NaLiTa2Se6 in #146 / LDA / formation energy: -0.75 eV/atom
Hg2AsI in R3m, +1.6% biaxial strain in the (0001) plane, other dimensions held / PBEsol / calculated band gap: 0.00 eV